Calculated properties

We ran PBE0-D3(BJ)/SMD//B3LYP-D4 with 12 explicit outer waters on the aqueous half-reaction [WO(OH)2(H2O)3]⁺ + e⁻ ⇌ [W(OH)4(H2O)2] (remark: the method's mean absolute error on like measurements is 0.19 V) and found that its standard-state reduction potential referenced to SHE is -0.96 V. We ran r²SCAN-D4/SMD//B3LYP-D4 with no outer waters and a literature proton hydration energy on the aqueous half-reaction [Cu(SO4)(H2O)5] + e⁻ ⇌ [Cu(SO4)(H2O)3]⁻ + 2 H2O (ligand, in any protonation state: sulfate) (remark: the same calculation in ωB97M-V/SMD missed its lab check; the method's mean absolute error on like measurements is 0.26 V) and found that its standard-state reduction potential referenced to SHE is 0.00 V. We ran LC-ωPBE-D3(BJ)/SMD//B3LYP-D4 with no outer waters and a literature proton hydration energy on the aqueous half-reaction [Cu(C2H3N3)(H2O)5]²⁺ + e⁻ ⇌ [Cu(C2H3N3)(H2O)2]⁺ + 3 H2O (ligand, in any protonation state: 1,2,3-triazole) (remark: the same calculation in ωB97M-V/SMD missed its lab check; the method's mean absolute error on like measurements is 0.44 V) and found that its standard-state reduction potential referenced to SHE is 0.91 V. We ran r²SCAN-D4/SMD//B3LYP-D4 with no outer waters and a literature proton hydration energy on the aqueous half-reaction [Sn(OH)2(H2O)4]²⁺ + 2 e⁻ ⇌ [Sn(OH)2(H2O)] + 3 H2O (remark: the same calculation in ωB97M-V/SMD missed its lab check; the method's mean absolute error on like measurements is 0.26 V) and found that its standard-state reduction potential referenced to SHE is 0.38 V. We ran PBE0-D3(BJ)/SMD//B3LYP-D4 with no outer waters and a literature proton hydration energy on the aqueous half-reaction [Cu(C2O4)(H2O)4] + e⁻ ⇌ [Cu(C2O4)(H2O)]⁻ + 3 H2O (ligand, in any protonation state: oxalate) (remark: the same calculation in ωB97M-V/SMD missed its lab check; the method's mean absolute error on like measurements is 0.38 V) and found that its standard-state reduction potential referenced to SHE is 0.07 V. We ran DLPNO-CCSD(T)/CBS//B3LYP-D4 plus ωB97M-V/SMD solvation with no outer waters and a literature proton hydration energy on the aqueous half-reaction [Au(C2O4)(H2O)2]⁺ + 2 e⁻ ⇌ [Au(C2O4)(H2O)]⁻ + H2O (ligand, in any protonation state: oxalate) (remark: the same calculation in ωB97M-V/SMD missed its lab check; the method's mean absolute error on like measurements is 0.29 V) and found that its standard-state reduction potential referenced to SHE is 1.34 V. We ran r²SCAN-D4/SMD//B3LYP-D4 with no outer waters and a literature proton hydration energy on the aqueous half-reaction [Cu(C3H6NO2)(H2O)4]⁺ + e⁻ ⇌ [Cu(C3H6NO2)(H2O)] + 3 H2O (ligand, in any protonation state: L-alaninate) (remark: the same calculation in ωB97M-V/SMD missed its lab check; the method's mean absolute error on like measurements is 0.26 V) and found that its standard-state reduction potential referenced to SHE is -0.11 V. We ran r²SCAN-D4/SMD//B3LYP-D4 with 12 explicit outer waters on the aqueous half-reaction [VO2Cl2(OH)]²⁻ + H⁺ + e⁻ ⇌ [VOCl2(OH)2]²⁻ (remark: the method's mean absolute error on like measurements is 0.30 V) and found that its standard-state reduction potential referenced to SHE is 0.44 V. When the aqueous half-reaction [MnCl2(H2O)4]⁺ + e⁻ ⇌ [MnCl2(H2O)4] is calculated with ωB97M-V/SMD//B3LYP-D4 with 12 explicit outer waters (remark: the method's mean absolute error on like measurements is 0.19 V), the standard-state reduction potential referenced to SHE is 1.67 V. When the aqueous half-reaction [VOCl2(OH)(H2O)2] + e⁻ ⇌ [VOCl2(OH)(H2O)]⁻ + H2O is calculated with ωB97M-V/C-PCM//B3LYP-D4 with no outer waters and a literature proton hydration energy (remark: the same calculation in ωB97M-V/SMD missed its lab check), the standard-state reduction potential referenced to SHE is 1.39 V. When the aqueous half-reaction [VOF3(OH)(H2O)]⁻ + H⁺ + e⁻ ⇌ [VOF3(H2O)]⁻ + H2O is calculated with PBE0-D3(BJ)/SMD//B3LYP-D4 with no outer waters (remark: the same calculation in ωB97M-V/SMD missed its lab check; the method's mean absolute error on like measurements is 0.38 V), the standard-state reduction potential referenced to SHE is 1.08 V. We ran LC-ωPBE-D3(BJ)/SMD//B3LYP-D4 with no outer waters on the aqueous half-reaction [MoO2Cl(OH)(H2O)2] + H⁺ + e⁻ ⇌ [MoOCl(OH)2(H2O)2] (remark: the same calculation in ωB97M-V/SMD missed its lab check; the method's mean absolute error on like measurements is 0.44 V) and found that its standard-state reduction potential referenced to SHE is 0.51 V. We ran PBE0-D3(BJ)/SMD//B3LYP-D4 with no outer waters on the addition of one electron and one H⁺ to [VOF(H2O)4]⁺ to give [VF(OH)(H2O)4]⁺ in aqueous solution (remark: the same calculation in ωB97M-V/SMD missed its lab check; the method's mean absolute error on like measurements is 0.38 V) and found that its standard-state reduction potential referenced to SHE is 0.54 V. When the aqueous half-reaction [Fe(C2O4)(H2O)4]⁺ + e⁻ ⇌ [Fe(C2O4)(H2O)4] (ligand, in any protonation state: oxalate) is calculated with ωB97M-V/C-PCM//B3LYP-D4 with no outer waters and a literature proton hydration energy (remark: the same calculation in ωB97M-V/SMD missed its lab check), the standard-state reduction potential referenced to SHE is 1.37 V. When the aqueous half-reaction [MoOF3(H2O)2] + e⁻ ⇌ [MoF3(OH)2(H2O)]⁻ is calculated with LC-ωPBE-D3(BJ)/SMD//B3LYP-D4 with no outer waters and a literature proton hydration energy (remark: the same calculation in ωB97M-V/SMD missed its lab check; the method's mean absolute error on like measurements is 0.44 V), the standard-state reduction potential referenced to SHE is -0.38 V. We ran ωB97M-V/SMD//B3LYP-D4 with no outer waters and a literature proton hydration energy on the aqueous half-reaction [Ir(OH)6]²⁻ + e⁻ ⇌ [Ir(OH)6]³⁻ (remark: this method missed its lab check; the method's mean absolute error on like measurements is 0.49 V) and found that its standard-state reduction potential referenced to SHE is -0.69 V. We ran r²SCAN-D4/SMD//B3LYP-D4 with no outer waters on the aqueous half-reaction [MoO(H2O)5]²⁺ + H⁺ + e⁻ ⇌ [Mo(OH)(H2O)5]²⁺ (remark: the same calculation in ωB97M-V/SMD missed its lab check; the method's mean absolute error on like measurements is 0.26 V) and found that its standard-state reduction potential referenced to SHE is -0.02 V. When the aqueous half-reaction [MoOF(OH)4]²⁻ + H⁺ + e⁻ ⇌ [MoF(OH)5]²⁻ is calculated with PBE0-D3(BJ)/SMD//B3LYP-D4 with 12 explicit outer waters (remark: the method's mean absolute error on like measurements is 0.19 V), the standard-state reduction potential referenced to SHE is -0.33 V. When the aqueous half-reaction [RuO4]⁻ + H2O + e⁻ ⇌ [RuO3(OH)2]²⁻ is calculated with ωB97M-V/SMD//B3LYP-D4 with no outer waters and a literature proton hydration energy (remark: this method missed its lab check; the method's mean absolute error on like measurements is 0.49 V), the standard-state reduction potential referenced to SHE is 0.64 V. When the aqueous half-reaction [WO3(OH)]⁻ + 2 H2O + e⁻ ⇌ [WO(OH)5]²⁻ is calculated with ωB97M-V/C-PCM//B3LYP-D4 with no outer waters and a literature proton hydration energy (remark: the same calculation in ωB97M-V/SMD missed its lab check), the standard-state reduction potential referenced to SHE is -1.69 V. We ran r²SCAN-D4/SMD//B3LYP-D4 with no outer waters and a literature proton hydration energy on the aqueous half-reaction [V(H2O)6]³⁺ + e⁻ ⇌ [V(H2O)6]²⁺ (remark: the same calculation in ωB97M-V/SMD missed its lab check; the method's mean absolute error on like measurements is 0.26 V) and found that its standard-state reduction potential referenced to SHE is 0.38 V. We ran ωB97M-V/SMD//B3LYP-D4 with no outer waters and a literature proton hydration energy on the aqueous half-reaction [Ru(C2H4NO2)(H2O)4]²⁺ + e⁻ ⇌ [Ru(C2H4NO2)(H2O)4]⁺ (ligand, in any protonation state: glycinate) (remark: this method missed its lab check; the method's mean absolute error on like measurements is 0.49 V) and found that its standard-state reduction potential referenced to SHE is 0.56 V. When the half-reaction [SnCl3(H2O)3]⁺(aq) + 2 e⁻ → [SnCl3]⁻(aq) + 3 H2O is calculated with ωB97M-V/SMD//B3LYP-D4 with 12 explicit outer waters plus a DLPNO-CCSD(T) correction found without them (remark: the method's mean absolute error on like measurements is 0.09 V), the standard-state reduction potential referenced to SHE is 0.03 V. When the aqueous half-reaction [CrO2F3]⁻ + H2O + 3 H⁺ + 3 e⁻ ⇌ [CrF3(OH)(H2O)2]⁻ is calculated with ωB97M-V/SMD//B3LYP-D4 with 12 explicit outer waters (remark: the method's mean absolute error on like measurements is 0.19 V), the standard-state reduction potential referenced to SHE is 1.99 V. When the aqueous half-reaction [FeCl3(H2O)3] + e⁻ ⇌ [FeCl3(H2O)3]⁻ is calculated with r²SCAN-D4/SMD//B3LYP-D4 with 12 explicit outer waters (remark: the method's mean absolute error on like measurements is 0.30 V), the standard-state reduction potential referenced to SHE is 0.17 V. When the aqueous half-reaction [Cu(OH)2(H2O)3] + e⁻ ⇌ [Cu(OH)2]⁻ + 3 H2O is calculated with r²SCAN-D4/SMD//B3LYP-D4 with 12 explicit outer waters (remark: the method's mean absolute error on like measurements is 0.30 V), the standard-state reduction potential referenced to SHE is -0.20 V. We ran ωB97M-V/C-PCM//B3LYP-D4 with no outer waters on the aqueous half-reaction [MoO3Cl]⁻ + 2 H2O + H⁺ + e⁻ ⇌ [MoOCl(OH)3(H2O)]⁻ (remark: the same calculation in ωB97M-V/SMD missed its lab check) and found that its standard-state reduction potential referenced to SHE is 0.14 V. When the aqueous half-reaction [Ce(SO4)2(H2O)5] + H2O + e⁻ ⇌ [Ce(SO4)2(H2O)6]⁻ (ligand, in any protonation state: sulfate) is calculated with PBE0-D3(BJ)/SMD//B3LYP-D4 with 12 explicit outer waters (remark: the method's mean absolute error on like measurements is 0.19 V), the standard-state reduction potential referenced to SHE is 1.77 V. We ran LC-ωPBE-D3(BJ)/SMD//B3LYP-D4 with no outer waters on the aqueous half-reaction [Mn(OH)4(H2O)2]⁻ + H⁺ + e⁻ ⇌ [Mn(OH)3(H2O)]⁻ + 2 H2O (remark: the same calculation in ωB97M-V/SMD missed its lab check; the method's mean absolute error on like measurements is 0.44 V; a structure keeps a stray imaginary mode) and found that its standard-state reduction potential referenced to SHE is 0.55 V. We ran PBE0-D3(BJ)/SMD//B3LYP-D4 with 12 explicit outer waters on the aqueous half-reaction [RuO2(OH)(H2O)2]⁺ + H2O + 2 H⁺ + 2 e⁻ ⇌ [Ru(OH)3(H2O)3]⁺ (remark: the method's mean absolute error on like measurements is 0.19 V; a closed shell was kept, though an open one is lower) and found that its standard-state reduction potential referenced to SHE is 1.27 V. When the addition of one electron and one H⁺ to [VOCl(OH)(H2O)3]⁺ to give [VOCl(H2O)4]⁺ in aqueous solution is calculated with r²SCAN-D4/SMD//B3LYP-D4 with 12 explicit outer waters (remark: the method's mean absolute error on like measurements is 0.30 V), the standard-state reduction potential referenced to SHE is 0.77 V. We ran PBE0-D3(BJ)/SMD//B3LYP-D4 with no outer waters and a literature proton hydration energy on the aqueous half-reaction [MoOCl(OH)2(H2O)2] + e⁻ ⇌ [MoCl(OH)4(H2O)]⁻ (remark: the same calculation in ωB97M-V/SMD missed its lab check; the method's mean absolute error on like measurements is 0.38 V) and found that its standard-state reduction potential referenced to SHE is -0.64 V.